L12 VRh3, Cr-on-vanadium substitution, 1 in 8 by DFT-PBEsol (remark: doubtful) => total spin magnetic moment of the cell 0.956 Bohr magnetons